First-principles data

Crystal & Space group & Case & Theory & Share of the mode's kinetic energy (on the defect's P) & Share of the mode's kinetic energy (on a Ga 2.20 Å from the defect's P, the higher in share of 2 such) & Share of the mode's kinetic energy (on a Fe 2.21 Å from the defect's P) & Share of the mode's kinetic energy (on a Ga 2.20 Å from the defect's P, the lower in share of 2 such) & Angle of the motion from the c axis (for the defect's P) [degrees] \\
\hline
wurtzite gallium nitride & P6$_3$mc, no. 186 & pair made of Fe on the Ga site and P on the N site, charge -1, Cs symmetry, local vibrational mode: the 3rd highest of 3, in a phonon gap & r2SCAN & 0.72 & 0.10 & 0.09 & 0.06 & 26 \\